Calculated properties

A Hf atom (bonded to 5 O at 2.04 to 2.17 Å and 1 Si at 2.79 Å; 2.1 Å from the defect's centre; 1.2 Å into the monoclinic HfO2 from the interface) at an O vacancy (charge 0; 0.5 Å into the monoclinic HfO2 from the interface) in a stack of (001)-oriented monoclinic HfO2 on amorphous SiO2 was studied in HSE06 (remark: one small model of the interface), where its ground-state intrinsic atomic orbital (IAO) charge on the hafnium atom equals 1.40 e.
The O atom (of those within 4 Å) whose 1s level changes most at an O vacancy (charge +2) in amorphous mixed oxide of indium, gallium and zinc in the atomic proportions 1:2:1 was studied in HSE06 on r2SCAN geometries (remark: such values missed their lab check; a learned potential made the glass; some sites include a lasting rearrangement of the glass), where its site-averaged magnitude of C_Q for ¹⁷O (16 sites) equals 4.23 MHz, its ¹⁷O C_Q magnitude (min of 16 sites) equals 1.79 MHz, its maximum magnitude of the ¹⁷O quadrupolar coupling constant C_Q over 16 sites equals 6.08 MHz and its standard deviation (1σ) of the magnitude of the ¹⁷O quadrupolar coupling constant C_Q over 16 sites equals 1.41 MHz.
Within one-shot HSE06 on r2SCAN+rVV10 orbitals and geometries, a freestanding rutile-type TiO2 (P42/mnm) nanosheet with (001) faces and a thickness of 9 cation layers (no adsorbates) (remark: not checked against measurements; these methods wrongly put other TiO2 phases below rutile) is found to have an E − E_bulk(rutile, P42/mnm) of 435.4 meV per cation.
the reaction C6H6* → cyclo[CCHCHCHCHCH]* + H* on Si-terminated C54-TiSi2(111) precovered with 18.4 Si per nm² (supercell area of 1.36 nm²) was studied in RPBE//rev-vdW-DF2 (remark: the surface itself rearranges; the layer rearranges into a lower form than its reference; the layer is metastable; only an estimate, as no saddle converged; it binds differently on the clean surface), where its change in transition-state energy from the clean surface, with both energies relative to the gas equals -0.76 eV.
Within RPBE on rescaled PBEsol geometries, the [010]-oriented step edge on the aluminum-terminated (100) face of cubic RuAl (space group Pm-3m) (stepped (501) surface, 14.9 Å terraces separated by unreconstructed monolayer-high steps, edge termination favored by PBEsol at the middle of the chemical potential range, least coordinated site Al with 6 neighbors, 0.5 Al atoms per period above the bulk-plus-terrace count) (remark: such dipoles came out smaller than the few measured ones) is found to have a step dipole moment per repeat unit (positive when it reduces the work function) of -0.487 D.
A C atom (bonded to 3 H and Al; C-Al 1.96 Å) of intact adsorbed AlMe2Cl on (101) surface of α-cristobalite SiO2 with a single-silanol density of 4.9 nm⁻² (adsorption density 0.61 nm⁻²) was studied in PBEsol ΔSCF on r2SCAN+rVV10 geometries (remark: not checked against measurements), where its shift in C 1s binding energy from that of C bonded to 3 H and Al in gas-phase dimethylaluminum chloride (DMAC) equals -0.92 eV.
Within CCSD(T)//ωB97X-D3(BJ), dissociative electron attachment to gas-phase BHCl2 yielding Cl⁻ and BHCl (remark: not checked against measurements) is found to have an Eth (thermochemical, 0 K) of 1.65 eV.
Migration of the manganese interstitial in cubic TaC (space group Fm-3m) was studied in optB86b-vdW on r2SCAN geometries (remark: not checked against measurements), where its barrier to long-range 3D migration equals 1.58 eV and its formation energy of the highest transition state for Mn migration, referenced to bulk Mn equals 7.45 eV.
Within r2SCAN-D4/SMD//B3LYP-D4, the cleavage of the Ge–Si bond by aqueous F⁻ in the Ge(OH)2F-SiH3 cluster model of SiGe (3 additional explicit H₂O, etchant at 1 mol L⁻¹, associative reaction path) (remark: this method missed its lab check; B3LYP-D4 and ωB97M-V disagree, so the saddle may be misplaced; ωB97M-V's barriers for Ge and SiGe are far above those from measured etch rates) is found to have a Gibbs free energy barrier at 25 °C (largest rise from the reactants or any preceding minimum) of 146.5 kJ mol⁻¹ and a log10 k (Eyring, per bond, k in s⁻¹, 25 °C, 1 M etchant) of -12.9.
the gas-phase reaction GeH3(CF3) → GeH2 + CHF3 was studied in ωB97M-V//PBE0-D3(BJ) (remark: this method missed its lab check), where its one-step enthalpy of the transition state relative to the reactants at 298 K equals 259.0 kJ mol⁻¹, its activation Gibbs energy ΔG‡ at 298 K and 1 bar for a single step equals 256 kJ mol⁻¹, its activation Gibbs energy ΔG‡ at 500 K and 1 bar for a single step equals 254 kJ mol⁻¹ and its activation Gibbs energy ΔG‡ at 700 K and 1 bar for a single step equals 252 kJ mol⁻¹.
Within HSE06, wurtzite Al0.67Sc0.33N doped with 16.7% Y on the cation sites (0 GPa, Al24Sc16Y8N48 quasirandom supercell, single configuration) is found to have a static dielectric constant perpendicular to c at fixed strain of 10.34 and a static dielectric constant along c at fixed strain of 15.62.
Sn on Si's site in Si2N2O (space group Cmc21) (charge -1, spin 1/2, about C1 symmetry, nucleus: O with 1 Si at 1.62 Å and 1 Sn at 2.02 Å, 2.02 Å from the atom with the most spin) was studied in HSE06 (remark: this charge is never the stable one), where its Fermi contact hyperfine coupling a_iso of ¹⁷O equals -137 MHz, its ¹⁷O axial hyperfine parameter b with A∥ = a + 2b equals -30.2 MHz, its ¹⁷O CQ equals 3.73 MHz, its asymmetry parameter of the electric-field-gradient (EFG) tensor equals 0.37, its atomic spin population (Voronoi partitioning) equals 0.192 electrons and its s-orbital spin population in the atom's PAW sphere equals 0.016 electrons.
Within rev-vdW-DF2//r2SCAN+rVV10, atomic H adsorbed on a free monolayer of MoS2, with one top S in 16 missing (0.72/nm² coverage) (remark: not checked against measurements) is found to have an electronic adsorption energy ΔE_ads, exothermic negative of -2.66 eV and an adsorption energy referenced to half a gas-phase H2 molecule of -0.23 eV.
Within RPBE, a single Cu adatom on Ru(0001) with Au in a quarter of its top layer (remark: not checked against measurements; the added element's arrangement is assumed) is found to have a lowest-barrier direction's hop activation energy of 0.331 eV.
Within LDA, wurtzite GaN doped with 41.7% Sc on the cation sites (0 GPa, Ga28Sc20N48 quasirandom supercell, single configuration) (remark: not checked against measurements) is found to have a kt^2 of 15.2 %.
Within PBEsol, orthorhombic LuOsB2 (space group Pnma) (r2SCAN-optimized geometry with lattice parameters b < a < c) is found to have a ρλ along the a axis at constant λ of 25.7 ×10⁻¹⁶ Ω m², a product of bulk resistivity and electron mean free path for current along b, with constant mean free path of 31.1 ×10⁻¹⁶ Ω m², a ρλ along the c axis at constant λ of 33.4 ×10⁻¹⁶ Ω m² and a ρλ product (constant mean free path, from the direction-averaged conductivity) of 29.7 ×10⁻¹⁶ Ω m².
BC_ad → B_ad + Cad on molybdenum (321) was studied in r2SCAN+rVV10//rev-vdW-DF2 (remark: the same calculation in rev-vdW-DF2 missed its lab check; only an estimate, as no saddle converged), where its transition-state energy relative to the adsorbed reactant equals 0.94 eV.
Within transition-state theory on optB88-vdW//r2SCAN+rVV10, the reaction O-H* + Ru(tmm)(CO)3 → O-Ru(CO)3(tmm·H)* (Ru(tmm)(CO)3 = tricarbonyl(trimethylenemethane)ruthenium) at a full inhibitor layer of 3-hexyne (bound by hexyne + H* → C6H11*; 2.5 per nm²) on amorphous HfO2 with 6.7 OH/nm² (1.19 nm² periodic slab, gas held at 10 Pa) (remark: not checked against measurements; one patch of a glass that a learned potential made; with estimated vibrations) is found to have an Arrhenius Ea of the reaction from the adsorbed state at 250 °C of 2.62 eV, a log10 of the rate constant from the adsorbed state in s⁻¹ at 250 °C of -13.4, a log10 of the reverse rate constant in s⁻¹ at 250 °C of 1.4 and a log₁₀ of the forward reaction rate per surface site (s⁻¹) at 250 °C, back reaction ignored of -20.3.
Within optB88-vdW//rev-vdW-DF2, the CH3CHCH3 adsorbate on the N/Ti-terminated TiN(100) facet (remark: the same calculation in rev-vdW-DF2 missed its lab check) is found to have a formation energy relative to CH4(g) and H2(g) of 1.67 eV.
The reaction MoCl5 → MoCl4* + Cl* at a full inhibitor layer of pivalic acid (bound by tBuCOOH + OH* → C5H9O2* + H2O; 3.6 per nm²), less one molecule per cell, on amorphous Al2O3 with 7.2 OH/nm² (1.11 nm² periodic slab, gas held at 10 Pa) was studied in transition-state theory on optB88-vdW//r2SCAN+rVV10 (remark: not checked against measurements; a surface atom is drawn up, over an unknown barrier; from a constrained structure, not a true saddle; in the adsorbed product the ligand only bridges to the surface; one patch of a glass that a learned potential made; other bonds change too; the constraint may raise the top; the slab has a lower form; with estimated vibrations), where its log10 of the reverse rate constant in s⁻¹ at 400 °C equals -2.9.
an isolated Ar⁰–Fe⁰ atom pair (lowest of the calculated electronic states) was studied in scalar-relativistic r2SCAN, where its energy spacing of the two most stable electronic configurations identified at an interatomic distance of 0.3 Å equals 0.94 eV, its energy spacing of the two most stable electronic configurations identified at an interatomic distance of 1 Å equals 0.30 eV, its energy spacing of the two most stable electronic configurations identified at an interatomic distance of 1.1 Å equals 0.23 eV, its energy spacing of the two most stable electronic configurations identified at an interatomic distance of 1.2 Å equals 0.05 eV, its energy spacing of the two most stable electronic configurations identified at an interatomic distance of 1.3 Å equals 0.06 eV and its energy spacing of the two most stable electronic configurations identified at an interatomic distance of 1.4 Å equals 0.06 eV.
InMe3 adsorbed on hydroxylated rutile SnO2(110), with 4.7 terminal OH and 4.7 bridging OH per nm² (adsorbed without dissociation, 0.78/nm²) was studied in r2SCAN+rVV10 (remark: at best metastable, as a reacted form is lower in r2SCAN+rVV10), where its closest bonding distance of adsorbate In to surface O equals 2.37 Å and its maximum adsorption-induced In–C bond length change equals 0.025 Å.
The reaction Si-C + HCl → Si-Cl + H-C of one molecule with one Si-C bond in Si32C16O48H32 model of organosilicate glass (SiCOH) in which one bridge in four is CH2 (a single 1.87 Å bond, picked for its low TS energy, between the attacked Si (bound to 2 O, 2 C) and the leaving C (bound to 2 H, 2 Si, angles to the bond 108°, 108°, 120°)) was studied in rev-vdW-DF2 on r2SCAN+rVV10 geometries (remark: barely checked against measurements; the glass is a bond-switching model; probably about 0.2 eV too low, to judge by coupled cluster on molecules), where its energy of the transition state with respect to the separated reactants (free molecule and glass) equals 1.06 eV and its Ea (from the molecule's lowest state next to the bond) equals 1.32 eV.
Cr single atom + V_S(top) in free-standing 1H-NbS2 monolayer was studied in rev-vdW-DF2 (remark: not checked against measurements; assumes that the spin changes freely), where its top-to-bottom penetration barrier (Eb) from the as-landed adsorbed state equals 2.01 eV and its through-layer migration barrier for an atom landing on the lower face, relative to its landing site equals 2.01 eV.
An In atom (neighbours O at 2.08, 2.12, 2.14, 2.18, 2.38 and 2.49 Å; nearest metal Ga at 3.06 Å; 2.59 Å from the defect) at interstitial H (charge +1; as a hydroxyl; nearest metals Zn at 2.6 Å, In at 2.6 Å, In at 2.6 Å, Zn at 3.0 Å and Ga at 3.0 Å) in amorphous mixed oxide of indium, gallium and zinc in the atomic proportions 2:1:1 was studied in r2SCAN (remark: such values missed their lab check, which had only other elements; a learned potential made the glass), where its indium-115 quadrupolar coupling C_Q equals 290 MHz and its EFG tensor asymmetry equals 0.56.
A Ga atom (bonded to 5 O at 1.83 to 2.22 Å) in Ga2O3 in the amorphous phase (defect-free, melt-quenched sample 2) was studied in LAK on r2SCAN geometries (remark: such values missed their lab check; a learned potential made the glass), where its ⁷¹Ga quadrupolar coupling constant C_Q equals 15.7 MHz.
Within HSE06, a freestanding β-phase ZrNCl monolayer with one N atom replaced by Zr (remark: the carrier is lower when delocalised; an unsure charge correction; such values missed their lab check) is found to have a (2-/-) thermodynamic transition level above the valence band edge of 3.50 eV, a (2-/-) thermodynamic transition level below the conduction band edge of -0.61 eV and a defect level ε(-1/-2) with respect to the vacuum level of -3.92 eV.
Within HSE06, interstitial O in amorphous In-Ga-Zn oxide (In:Ga:Zn = 1:3:2) (at a site where it rests at charge 0 as a peroxide ion, with O bonded to Ga at 1.89 Å, In at 2.13 Å, and O bonded to Ga at 1.93 Å, In at 2.55 Å) (remark: a learned potential made the glass; not checked against measurements, and a related check on crystals missed; one site in one model) is found to have a (2-/0) thermodynamic transition level above the valence band edge of 1.50 eV.
Within transition-state theory on rev-vdW-DF2//r2SCAN+rVV10 (no better than guessing on published processes), the initial uptake of Mo(CO)6 after the inhibitor 2,2,6,6-tetramethyl-3,5-heptanedione (enol) (100 Pa; a layer with a one-molecule gap in each cell wherever it stays) on Mo(110) (bare) against a-Si3N4 terminated by NH2 at 4.3 per nm² and NH at 4.3 per nm² (gas-phase precursor at a pressure of 10 Pa) (remark: this method missed its lab check on sticking probabilities; first steps on ideal surfaces, not a film's selectivity; one patch of a glass that a learned potential made; the slab has a lower form; this approach missed its lab check on selectivity; uptake on Mo(110) may be too high) is found to have a log10 of the ratio of the uptake rate on Mo(110) to that on Si3N4 at 150 °C of 13.2, a log10 of the ratio of the uptake rate on Mo(110) to that on Si3N4 at 250 °C of 11.5 and a log10 of the ratio of the uptake rate on Mo(110) to that on Si3N4 at 350 °C of 10.3.
Within r2SCAN+rVV10, P-doped wurtzite Al0.67Sc0.33N (2.08% anion substitution) (0 GPa, Al32Sc16PN47 quasirandom supercell, single configuration) is found to have an effective coordination number of Al of 3.9, a mean interatomic distance from Al to its bonded neighbors of 1.908 Å, an effective coordination number of Sc of 4.0, a mean interatomic distance from Sc to its bonded neighbors of 2.084 Å, an effective coordination number of N of 3.8 and a mean interatomic distance from N to its bonded neighbors of 1.947 Å.
Within ωB97M-V//ωB97X-D3(BJ), gaseous MoCp(NH2)2 (name: diamido(cyclopentadienyl)molybdenum) (remark: a ground state's spin is unsure) is found to have a positive-ion energy change on relaxing from the neutral's geometry of -0.42 eV and an E(anion//anion) − E(anion//neutral) of -0.07 eV.
The etch reaction ZnCl2(s) + H(Me2amd)(g) → ZnCl(Me2amd)(g) + HCl(g) (Me2amd = N,N'-dimethylacetamidinate) of bulk ZnCl2 crystal (space group Pna21) was studied in ωB97M-V//r2SCAN+rVV10 (remark: only r2SCAN+rVV10 has a lab check's verdict), where its overall reaction energy per atom removed equals 2.08 eV.